Calculations on a random substitutional alloy of Co0.733Ir0.267Al (Pm-3m) with r2SCAN meta-GGA yield an energy of mixing of 2.2 meV atom⁻¹, a solid-solution interaction parameter W of 0.022 eV per shared site, a spin magnetisation per atom of 0.00 Bohr magnetons per atom, a crystal density of 8.38 g/cm3 and a relative volume deviation from Vegard's law of 1.2 %.